Task: estimate the HSE06-D3(BJ)//r2SCAN+rVV10 with a CCSD(T) cluster correction result for the etch step (*Si)(*SiH)2SiH + CF3(g) → (*Si)(*SiH)2Si• + CHF3(g) (CF3• taking H) on Si(110), with one H on each top Si atom (1.25 nm² cell) (remark: this method missed its lab check on barriers; semilocal DFT tends to lower or remove radicals' barriers).
Answer: E(TS) − E(adsorbed reactants) 0.16 eV, TS energy relative to isolated reactants 0.03 eV, ΔE‡_rev (adsorbed products → TS) 1.46 eV and overall reaction barrier, taken as the greatest climb from any state to a later one on the energy profile including desorption 0.16 eV

Task: estimate the ωB97M-V//r2SCAN+rVV10 result for the etch step (*O)2SiF2 + HF(g) → (*O)SiF3 + *OH (HF breaking the Si-O back bond; once the site has reacted with 1 HF) on a-SiO2 surface, OH coverage 4.1 nm⁻² (initial first coordination shell of one Si: F at 1.57, 1.58 Å and O at 1.59, 1.61 Å, in-plane cell area 1.45 nm²) (remark: r2SCAN+rVV10 missed its lab check on barriers; one patch of a glass that a learned potential made; one site of one small amorphous model; the surface is metastable, as it has a lower form).
Answer: forward activation barrier starting from the adsorbed reactant 1.43 eV, transition state energy with respect to the separated reactants 0.82 eV and reverse activation barrier, E_a,rev 1.44 eV